DFT results

At the r2SCAN level, a neutral vacant Pd site (VPd) (4-fold site) in La2Pd4P3 (C2) (36-atom simulation cell) shows an average outward movement of the atoms coordinating the defect site of 0.022 Å and a greatest distance moved by any host atom of 0.073 Å.
At the LDA level, BaSrPt2Al12 (I4/mmm) shows a calculated VBM–CBM gap of 0.00 eV.
According to PBEsol, the (010) surface of AgCuAu2Sn2 (Cmme) (13.3 Å film) has a DOS within ~0.2 eV of EF of 0.421 states/eV per atom.
At the DD-RSH-CAM+SOC level, S-site Te (TeS) (next to 4 Bi) in CsCuBi2S4 (P2_1/m) (substituted fraction x = 1/16) (remark: doubtful: the cells may differ in a second way, such as a distortion that only some of them made, so their differences needn't come from the stated change) shows a calculated largest gap near EF of 0.695 eV and a calculated energy separation between the highest filled and lowest empty states of 0.695 eV.
According to PBEsol, BeZnS2 (Cm) has a lowest optical phonon frequency at Γ (imaginary shown as negative) of 80.56 cm⁻¹.
At the PBEsol level, the (110) NbPd surface (P4/mmm) (5.9 Å thin film) shows a DOS within ~0.2 eV of EF of 0.894 states/eV per atom.
According to PET-OMat-S (machine-learned potential), a neutral native Y interstitial (Y_i) in YMn4Si2 (Cmmm) (28-atom supercell, referenced to the pure elements) has an E_form of 6.50 eV.
At the r2SCAN level, CdGaAsS (R3m) shows a calculated largest gap near EF of 1.000 eV and a calculated energy separation between the highest filled and lowest empty states of 1.000 eV.
According to RS-DDH, Ag2HgSe2 (C2/m) has a calculated largest gap near EF of 1.489 eV and a calculated energy separation between the highest filled and lowest empty states of 1.489 eV.
According to r2SCAN+rVV10, a neutral vacant Sb site (VSb) (site 2 of 3) in Ga7As2Sb5 (I-4m2) (28-atom supercell, referenced to the pure elements) has an E_form of 3.17 eV.
According to r2SCAN, Si-site In (InSi) (site 4 of 4) in ordered Sn0.4Ge0.2Si0.4 (Imm2) (25% In doping) has a lattice parameter a of 4.282 Å, a lattice constant b of 4.145 Å, a c-axis lattice parameter of 31.26 Å, a mean distance between the dopant and its 4 nearest neighbours of 2.748 Å and a relative change in volume per atom of 5.917 %.
At the r2SCAN level, Cu-site Cd (CdCu) in KCuS (Pnma) (substituted fraction x = 1/8) shows an energy of substitution of 1.28 eV.
At the TASK level, the (100) surface of GaAl4N5 (I-4) (7.0 Å film) shows an E_vac − E_VBM of 5.70 eV.
At the MS2 level, the (010) SrSnS2 surface (Cm) (8.8 Å thin film) (remark: doubtful: it includes the strain energy of another functional's geometry) shows a surface formation energy of 0.30 J/m^2.
According to PET-OMat-S+D3(BJ) (machine-learned potential), Mg2Cd3Se2Te3 (I-4m2) has a volume of 31.5 Å³/atom.
At the r2SCAN level, the (11-20) WB2 surface (R-3m) (9.0 Å thin film) shows a work function of 4.97 eV.
At the r2SCAN level, Al3B2N5 (R3m) shows a lattice parameter a of 2.907 Å and a c-axis lattice parameter of 35.51 Å.
At the optB88-vdW level, the (110) surface of MnGaB (Cmmm) (11.1 Å film) (remark: doubtful: it includes the strain energy of another functional's geometry) shows a surface formation energy of 2.17 J/m^2.
According to HSE06, the (100) Hg2ZnS3 surface (Cmc2_1) (6.0 Å thin film) has a calculated VBM–CBM gap of 2.51 eV.
According to BEEF-vdW, a neutral Nb-on-Al antisite (NbAl) (next to 8 Al, 1 Nb, 1 Ti and 2 W) in TiNb2WAl12 (Cmm2) (48-atom supercell, referenced to the pure elements) (remark: doubtful: it includes the strain energy of another functional's geometry) has an E_form of 1.02 eV.
According to r2SCAN, Ti-site Zr (Zr_Ti) in Ti2VAu (P4_2/mmc) (substituted fraction x = 1/16) has an energy of substitution of 0.44 eV.
According to PBEsol, Y5Ag (P4/mmm) has a DOS within ~0.4 eV of EF of 1.428 states/eV per atom, an arithmetic mean of the Voigt and Reuss shear moduli of 26.07 GPa, a VRH Young's modulus of 66.11 GPa, an elastic stiffness coefficient c11 of 83.21 GPa, an elastic stiffness coefficient c12 of 23.25 GPa and an elastic stiffness coefficient c13 of 36.70 GPa.
According to HSE06, the (001) Ca5Pd2 surface (C2/c) (3.8 Å thin film) (remark: doubtful: it includes the strain energy of another functional's geometry) has a surface formation energy of 0.61 J/m^2.
At the r2SCAN level, MgNb2Ir2 (P4/mbm) shows a lattice parameter a of 7.647 Å, a c-axis lattice parameter of 2.958 Å, a volumetric mass density of 11.42 g/cm3, a mean nearest-neighbour (NN) spacing of 2.724 Å and a smallest interatomic separation of 2.666 Å.
At the PBEsol+DMFT level, As-site Mo (MoAs) (6-fold site) in α-As2Te3 (8.33% Mo doping) shows a largest local d moment surviving at long times in the paramagnet of 2.603 μ_B and a max. instantaneous d moment of 2.924 μ_B.
According to HSE06, the (010) Cs2AgNbS4 surface (Fddd) (7.0 Å thin film) has a mean nearest-neighbour (NN) spacing of 2.583 Å, a vertical distance between the film's topmost and bottommost nuclei of 5.354 Å and a smallest interatomic separation of 2.262 Å.
According to r2SCAN, the (010) Ir3Zn2Ga surface (Cmmm) (6.4 Å thin film) has a surface formation energy of 2.02 J/m^2.
At the GAM level, S-site Cl (ClS) (site 1 of 3) in La3NiInS7 (P6_3) (substituted fraction x = 1/14) (remark: not the ground state) shows a calculated largest gap near EF of 0.512 eV and a calculated energy separation between the highest filled and lowest empty states of 0.000 eV.
According to r2SCAN, PtZn7Ag (Fmm2) has a volume of 14.4 Å³/atom.
At the EV93 level, the (110) surface of HfZrRuCo (F-43m) (4.5 Å film) shows a DOS within ~0.2 eV of EF of 0.839 states/eV per atom, an electron spin polarization in an energy window around EF of -1.22 % and a maximum spin magnetic moment on a single atom of 0.344 μ_B.
At the r2SCAN level, the (110) LaCN2F surface (P2_1/m) (12.6 Å thin film) shows an electron affinity (EA) of 2.22 eV.
According to HSE06, a neutral vacant Ti site (VTi) (next to 4 Cu and 4 Ru) in Ti3RuCu2 (P4/mmm) (24-atom simulation cell) (remark: doubtful) has a cell spin magnetic moment of 7.195 μ_B.